Computed values

crystal, space group, system, method, result, experimental value
CsGaC2S6, #148, -, r²SCAN, density 2.776 g/cm³; mean distance to the nearest neighbour 1.970 Å; lattice constant a 5.829 Å; lattice constant c 25.55 Å; mean distance from the Ga site to its 6 nearest neighbours 2.490 Å, -
Li2CuRh3S6, #148, -, HSE06, density 5.202 g/cm³; mean distance to the nearest neighbour 2.435 Å; lattice constant a 6.129 Å; lattice constant c 17.03 Å; mean distance from Li to its 8 nearest neighbours 2.664 Å; mean distance from Cu to its 8 nearest neighbours 2.658 Å, -
BeHg3S4, P-43m, -, r²SCAN, density 6.789 g/cm³; mean distance to the nearest neighbour 2.302 Å; lattice constant a 5.654 Å; mean distance from Be to its 4 nearest neighbours 2.143 Å; mean distance from Hg to its 4 nearest neighbours 2.567 Å, -
AgInSe, Cmcm, -, PBEsol, density 6.922 g/cm³; mean distance to the nearest neighbour 2.756 Å; lattice constant a 3.862 Å; lattice constant b 18.01 Å; lattice constant c 4.161 Å; mean distance from the Ag site to its 14 nearest neighbours 3.377 Å, -
Sr2PdPtAs2, Pc, -, r²SCAN, density 7.447 g/cm³; mean distance to the nearest neighbour 2.748 Å; lattice constant a 6.104 Å; lattice constant b 6.105 Å; lattice constant c 8.094 Å; β of the conventional cell 112.1 °, -
CuGaC4P4, P-43m, -, r²SCAN, density 1.730 g/cm³; mean distance to the nearest neighbour 1.658 Å; lattice constant a 6.642 Å; mean distance from P to its nearest neighbour 1.546 Å, -
RbTaF3, #221, under biaxial strain of -2.25% in the (001) plane, r²SCAN, density 6.850 g/cm³; mean distance to the nearest neighbour 2.301 Å; shortest distance from F to its first shell of neighbours 2.106 Å; longest distance from F to its first shell of neighbours 2.210 Å; strain normal to the (001) plane 2.574 %, -
Mg2RuPtCu4, #139, -, r²SCAN, density 9.208 g/cm³; mean distance to the nearest neighbour 2.670 Å; lattice constant a 5.359 Å; lattice constant c 7.523 Å; mean distance from the Ru site to its 12 nearest neighbours 2.673 Å, -
Sc2SnO, #166, -, r²SCAN, density 5.555 g/cm³; mean distance to the nearest neighbour 2.441 Å; lattice constant a 3.314 Å; lattice constant c 21.18 Å; mean distance from the O site to its 6 nearest neighbours 2.241 Å, -
ordered LiHgTe0.5Se0.5, #12, -, r²SCAN, density 6.470 g/cm³; mean distance to the nearest neighbour 2.600 Å; lattice constant a 19.36 Å; lattice constant b 4.713 Å; lattice constant c 7.529 Å; β of the conventional cell 111.7 °, -
Sr5LaMg2Ag4, #139, -, PBEsol, density 4.872 g/cm³; mean distance to the nearest neighbour 3.344 Å; lattice constant a 5.472 Å; lattice constant c 24.07 Å; mean distance from the La site to its 14 nearest neighbours 3.501 Å, -
Nb4TiCN4, #187, -, r²SCAN, density 7.521 g/cm³; mean distance to the nearest neighbour 2.208 Å; lattice constant a 2.965 Å; lattice constant c 14.14 Å; mean distance from the Ti site to its 6 nearest neighbours 2.183 Å, -
HfRuN, P4/nmm, -, r²SCAN, density 12.95 g/cm³; mean distance to the nearest neighbour 2.141 Å; lattice constant a 3.108 Å; lattice constant c 7.796 Å; mean distance from the Ru site to its first shell of neighbours 2.105 Å, -
ordered Sr0.5Ca0.5O, #141, -, r²SCAN, density 4.244 g/cm³; mean distance to the nearest neighbour 2.420 Å; lattice constant a 5.011 Å; lattice constant c 9.952 Å; shortest distance from Ca to another atom 2.391 Å, -
KLiO2, P63/mmc, -, r²SCAN, density 2.543 g/cm³; mean distance to the nearest neighbour 1.942 Å; lattice constant a 3.403 Å; lattice constant c 10.16 Å; mean distance from the K site to its 6 nearest neighbours 2.657 Å, -
TaMo2Pt, #131, -, r²SCAN, density 14.69 g/cm³; mean distance to the nearest neighbour 2.584 Å; lattice constant a 5.012 Å; lattice constant c 5.113 Å; mean distance from the Ta site to its 14 nearest neighbours 2.926 Å, -
tetragonal barium peroxide, -, -, r²SCAN, density 5.649 g/cm³; mean distance to the nearest neighbour 1.883 Å; lattice constant a 3.810 Å; lattice constant c 6.858 Å; mean distance from the Ba site to its 8 nearest neighbours 2.768 Å, "density 5.43 g/cm³ (tetragonal), a = 3.816, c = 6.851 Å (C11, tetragonal)"
half-Heusler titanium cobalt antimonide, #216, under biaxial strain of +2.4% in the (001) plane, PBEsol, density 7.460 g/cm³; mean distance to the nearest neighbour 2.548 Å; shortest distance from Ti to its first shell of neighbours 2.548 Å; longest distance from Ti to its first shell of neighbours 2.548 Å; strain normal to the (001) plane -1.428 %, -
Sc5Ru, #12, -, r²SCAN, density 4.067 g/cm³; mean distance to the nearest neighbour 2.811 Å; lattice constant a 11.21 Å; lattice constant b 3.314 Å; lattice constant c 7.709 Å; β of the conventional cell 111.8 °, -
ordered Cs3TeSe0.5S0.5, #143, -, r²SCAN, density 4.038 g/cm³; mean distance to the nearest neighbour 3.373 Å; lattice constant a 9.619 Å; lattice constant c 5.972 Å; mean distance from the Cs site to its first shell of neighbours 4.130 Å, -
InGa2BN4, #160, -, r²SCAN, density 6.046 g/cm³; mean distance to the nearest neighbour 1.820 Å; lattice constant a 3.136 Å; lattice constant c 31.06 Å; mean distance from the N site to its first shell of neighbours 1.932 Å, -
In3Ga3Sb4As2, #156, -, r²SCAN, density 5.516 g/cm³; mean distance to the nearest neighbour 2.659 Å; lattice constant a 4.368 Å; lattice constant c 21.69 Å; mean distance from the Sb site to its 4 nearest neighbours 2.713 Å, -
HfIr2Si2, I4/mmm, -, r²SCAN, density 13.43 g/cm³; mean distance to the nearest neighbour 2.461 Å; lattice constant a 3.955 Å; lattice constant c 9.788 Å; mean distance from the Ir site to its 4 nearest neighbours 2.373 Å, -
Y4Ti4Ga3Ge, #107, -, PBEsol, density 5.518 g/cm³; mean distance to the nearest neighbour 2.810 Å; lattice constant a 5.718 Å; lattice constant c 15.26 Å; mean distance from the Ga site to its 9 nearest neighbours 2.884 Å, -